Computed values

Within transition-state theory on r²SCAN+rVV10, the reaction Hf(NEtMe)4 → Hf(NEtMe)3* + NEtMe* (Hf(NEtMe)4 = tetrakis(ethylmethylamido)hafnium) at a full inhibitor layer of pyridine (bound by pyridine → C5H4N* + ½ H2; 4.7 per nm²), less one molecule per cell, on bare W(110) (1.48 nm² cell, gas at 10 Pa) (remark: not checked against measurements; from a constrained structure, not a true saddle; the final products' energy is unknown; with estimated vibrations) is found to have a log10 of the net rate per site in s⁻¹ at 150 °C, for this reaction in the absence of competing ones of -34.9, a log10 of the net rate per site in s⁻¹ at 250 °C, for this reaction in the absence of competing ones of -29.6 and a log10 of the net rate per site in s⁻¹ at 350 °C, for this reaction in the absence of competing ones of -25.9.
Within transition-state theory on optB88-vdW//r²SCAN+rVV10, the reaction O-[C5H15N2Si]* + MoCl5 → O-MoCl4* + [C5H15N2Si]Cl at a full inhibitor layer of tris(dimethylamino)(methyl)silane (bound by SiMe(NMe2)3 + H* → SiC5H15N2* + C2H7N; 1.4 per nm²) on amorphous SiO2 surface with an OH density of 4.1 nm⁻² (1.45 nm² supercell, gas pressure 10 Pa) (remark: not checked against measurements; one patch of a glass that a learned potential made; the adsorbed precursor is ionized, so this holds only at about one per cell; the slab has a lower form; with estimated vibrations) is found to have a log10 of the net rate per site in s⁻¹ at 250 °C, for this reaction in the absence of competing ones of -11.2, a log10 of the net rate per site in s⁻¹ at 400 °C, for this reaction in the absence of competing ones of -8.9 and a log10 of the net rate per site in s⁻¹ at 550 °C, for this reaction in the absence of competing ones of -7.3.
The reaction RuCpEt(CO)2 → Ru(C5H5)Et(CO)* + CO* (RuCpEt(CO)2 = dicarbonyl(cyclopentadienyl)(ethyl)ruthenium) at a full inhibitor layer of acetic acid (bound by AcOH → C2H3O2* + ½ H2; 7.6 per nm²) on bare Ru(0001) surface (1.57 nm² supercell, gas pressure 10 Pa) was studied in transition-state theory on rev-vdW-DF2//r²SCAN+rVV10 (remark: not checked against measurements; a surface atom is drawn up, over an unknown barrier; from a constrained structure, not a true saddle; the final products' energy is unknown; the top may be a constrained point on the way into the layer; with estimated vibrations), where its log10 of the net rate per site in s⁻¹ at 150 °C, for this reaction in the absence of competing ones equals -59.0, its log10 of the net rate per site in s⁻¹ at 250 °C, for this reaction in the absence of competing ones equals -48.3 and its log10 of the net rate per site in s⁻¹ at 350 °C, for this reaction in the absence of competing ones equals -41.0.
The reaction [C4H11N]* + MoCl5 → [C4H11N]·MoCl5 at a full inhibitor layer of butylamine (bound by BuNH2 → C4H11N*; 1.7 per nm²) on amorphous Si3N4 surface with 4.3 NH2 nm⁻² and 4.3 NH nm⁻² (1.16 nm² supercell, gas pressure 10 Pa) was studied in transition-state theory on optB88-vdW//r²SCAN+rVV10 (remark: not checked against measurements; an unconfirmed saddle; its edge-sharing tetrahedra may be unusually reactive; one patch of a glass that a learned potential made; the slab has a lower form; with estimated vibrations), where its log10 of the net rate per site in s⁻¹ at 250 °C, for this reaction in the absence of competing ones equals 1.0, its log10 of the net rate per site in s⁻¹ at 400 °C, for this reaction in the absence of competing ones equals 3.6 and its log10 of the net rate per site in s⁻¹ at 550 °C, for this reaction in the absence of competing ones equals 3.9.
The reaction O-H* + MoO2Cl2 → O-MoO2Cl* + HCl on amorphous TiO2 surface with an OH density of 4.1 nm⁻² (1.46 nm² supercell, gas pressure 10 Pa) was studied in transition-state theory on rev-vdW-DF2//r²SCAN+rVV10 (remark: this method missed its lab check on sticking probabilities; a higher saddle may lie on the way; one patch of a glass that a learned potential made), where its log10 of the net rate per site in s⁻¹ at 150 °C, for this reaction in the absence of competing ones equals 4.3, its log10 of the net rate per site in s⁻¹ at 250 °C, for this reaction in the absence of competing ones equals 4.2, its log10 of the net rate per site in s⁻¹ at 350 °C, for this reaction in the absence of competing ones equals 3.9 and its log10 of the net rate per site in s⁻¹ at 450 °C, for this reaction in the absence of competing ones equals 3.5.
The reaction [C5H14NSi]* + TaCl5 → Cl* + [C5H14NSi]TaCl4* at a full inhibitor layer of (dimethylamino)trimethylsilane (bound by SiMe3(NMe2) → SiC5H14N* + ½ H2; 2.0 per nm²) on bare Mo(110) (1.54 nm² cell, gas at 10 Pa) was studied in transition-state theory on optB88-vdW//r²SCAN+rVV10 (remark: not checked against measurements; an upper limit; with estimated vibrations), where its log10 of the net rate per site in s⁻¹ at 250 °C, for this reaction in the absence of competing ones equals 4.1, its log10 of the net rate per site in s⁻¹ at 400 °C, for this reaction in the absence of competing ones equals 4.0 and its log10 of the net rate per site in s⁻¹ at 550 °C, for this reaction in the absence of competing ones equals 1.5.
Within transition-state theory on rev-vdW-DF2//r²SCAN+rVV10, the reaction Ru(tmm)(CO)3 → Ru(tmm)(CO)2* + CO* (Ru(tmm)(CO)3 = tricarbonyl(trimethylenemethane)ruthenium) at a full inhibitor layer of bis(dimethylamino)dimethylsilane (bound by SiMe2(NMe2)2 → SiC6H17N2* + ½ H2; 0.7 per nm²) on bare Co(0001) surface (1.47 nm² supercell, gas pressure 10 Pa) (remark: not checked against measurements; from a constrained structure, not a true saddle; the product can fall back, so it assumes a further step that takes 1 s; with estimated vibrations) is found to have a log10 of the net rate per site in s⁻¹ at 150 °C, for this reaction in the absence of competing ones of 2.8, a log10 of the net rate per site in s⁻¹ at 250 °C, for this reaction in the absence of competing ones of 2.0 and a log10 of the net rate per site in s⁻¹ at 350 °C, for this reaction in the absence of competing ones of 1.5.
The reaction O-H* + TiCl4 → O-TiCl3* + HCl on amorphous Al2O3 surface with an OH density of 7.2 nm⁻² (1.11 nm² supercell, gas pressure 10 Pa) was studied in transition-state theory on HSE06-D3(BJ)//r²SCAN+rVV10 (remark: r2SCAN+rVV10 missed its lab check on sticking probabilities; one patch of a glass that a learned potential made; other bonds change too; the slab has a lower form; with estimated vibrations), where its log10 of the net rate per site in s⁻¹ at 150 °C, for this reaction in the absence of competing ones equals 4.3, its log10 of the net rate per site in s⁻¹ at 250 °C, for this reaction in the absence of competing ones equals 4.2, its log10 of the net rate per site in s⁻¹ at 350 °C, for this reaction in the absence of competing ones equals 4.2 and its log10 of the net rate per site in s⁻¹ at 450 °C, for this reaction in the absence of competing ones equals 4.2.
Within transition-state theory on optB88-vdW//r²SCAN+rVV10, the reaction [C2H5O]* + MoO2Cl2 → Cl* + [C2H5O]MoO2Cl at a full inhibitor layer of ethanol (bound by EtOH → C2H5O* + ½ H2; 6.7 per nm²), less one molecule per cell, on clean (100) surface of TiN (1.78 nm² supercell, gas pressure 10 Pa) (remark: not checked against measurements; its electronic state is in doubt; no saddle was found; the adsorbed product is only the whole precursor, with a bridging ligand; the products lie above the transition state; with estimated vibrations) is found to have a log10 of the net rate per site in s⁻¹ at 250 °C, for this reaction in the absence of competing ones of -16.0, a log10 of the net rate per site in s⁻¹ at 400 °C, for this reaction in the absence of competing ones of -7.9 and a log10 of the net rate per site in s⁻¹ at 550 °C, for this reaction in the absence of competing ones of -2.8.
Within transition-state theory on rev-vdW-DF2//r²SCAN+rVV10, the reaction [C2H3O2]H* + Hf(NMe2)4 → [C2H3O2]Hf(NMe2)3* + HNMe2 (Hf(NMe2)4 = tetrakis(dimethylamido)hafnium) at a full inhibitor layer of acetic acid (bound by AcOH + OH* → C2H3O2* + H2O; 3.9 per nm²), less one molecule per cell, on amorphous Ta2O5 surface with an OH density of 4.7 nm⁻² (1.27 nm² supercell, gas pressure 10 Pa) (remark: not checked against measurements; one patch of a glass that a learned potential made; the slab has a lower form; with estimated vibrations) is found to have a log10 of the net rate per site in s⁻¹ at 150 °C, for this reaction in the absence of competing ones of 1.9, a log10 of the net rate per site in s⁻¹ at 250 °C, for this reaction in the absence of competing ones of 0.3 and a log10 of the net rate per site in s⁻¹ at 350 °C, for this reaction in the absence of competing ones of -0.9.
Within transition-state theory on HSE06-D3(BJ)//r²SCAN+rVV10, the reaction O-[C6H11]* + HfCp(NMe2)3 → O-Hf(C5H5)(NMe2)2* + [C6H11]NMe2 (HfCp(NMe2)3 = (cyclopentadienyl)tris(dimethylamido)hafnium) at a full inhibitor layer of 3-hexyne (bound by hexyne + H* → C6H11*; 2.5 per nm²) on amorphous HfO2 surface with an OH density of 6.7 nm⁻² (1.19 nm² supercell, gas pressure 10 Pa) (remark: not checked against measurements; a higher saddle may lie on the way; an unconfirmed saddle; one patch of a glass that a learned potential made; the separated products may be too high; with estimated vibrations) is found to have a log10 of the net rate per site in s⁻¹ at 150 °C, for this reaction in the absence of competing ones of -29.0, a log10 of the net rate per site in s⁻¹ at 250 °C, for this reaction in the absence of competing ones of -24.8 and a log10 of the net rate per site in s⁻¹ at 350 °C, for this reaction in the absence of competing ones of -22.0.
Within transition-state theory on rev-vdW-DF2//r²SCAN+rVV10, the reaction AlHMe2 → AlHMe* + Me* (AlHMe2 = hydridodimethylaluminium) on bare Cu(111) (0.88 nm² cell, gas at 10 Pa) (remark: this method missed its lab check on sticking probabilities; the product can fall back, so it assumes a further step that takes 1 s; with estimated vibrations) is found to have a log10 of the net rate per site in s⁻¹ at 150 °C, for this reaction in the absence of competing ones of -3.7, a log10 of the net rate per site in s⁻¹ at 250 °C, for this reaction in the absence of competing ones of -3.1, a log10 of the net rate per site in s⁻¹ at 350 °C, for this reaction in the absence of competing ones of -4.2 and a log10 of the net rate per site in s⁻¹ at 450 °C, for this reaction in the absence of competing ones of -5.2.
Within transition-state theory on ωB97M-V//r²SCAN+rVV10, the reaction butanal → C4H8O(H)* (in which the surface's Si-H bond parts, with what it took from the surface in brackets) on Si(100)-(2×1), with one H on each dimer atom (1.18 nm² cell, gas at 10 Pa) (remark: r2SCAN+rVV10 missed its lab check on sticking probabilities; with estimated vibrations) is found to have a log10 of the net rate per site in s⁻¹ at 150 °C, for this reaction in the absence of competing ones of -12.6, a log10 of the net rate per site in s⁻¹ at 250 °C, for this reaction in the absence of competing ones of -10.3, a log10 of the net rate per site in s⁻¹ at 350 °C, for this reaction in the absence of competing ones of -8.8 and a log10 of the net rate per site in s⁻¹ at 450 °C, for this reaction in the absence of competing ones of -7.6.